Simulation summary

amorphous InGaZnO4 of low density (4.75 g/cm³), O atom (bonded to 1 In and 2 Ga at 1.83 to 2.12 Å), defect-free, quenched sample 1 | r²SCAN with semicore states (remark: such values missed their lab check; a learned potential made the glass) | quadrupole coupling C_Q of ¹⁷O 6.24 MHz